CoPSe3 in #148 / r2SCAN+rVV10 / V/N: 20 Å³ per atom
W2MoN3 in #44, -1.2% biaxial strain parallel to (001) / r²SCAN / V/N: 10 Å³ per atom